DFT results

| compound | symmetry | theory | hyperbolic window width [eV] | interband ε$_{2}$ averaged over 800–2500 nm |
|---|---|---|---|---|
| Ba2Pt4Ga3Ge | P-4m2 | r2SCAN | 0.00 | 37 |